Calculated properties

We ran RPBE on a single W adatom on Ru(0001) with 0.25 ML Mn substituted into the top layer (remark: not checked against measurements; the added element's arrangement is assumed) and found that its lowest-barrier direction's hop activation energy is 1.048 eV.
When a single Cu adatom on Mo(110) with Sn in a quarter of its top layer is calculated with r2SCAN+rVV10 (remark: not checked against measurements; the added element's arrangement is assumed), the lowest-barrier direction's hop activation energy is 0.689 eV.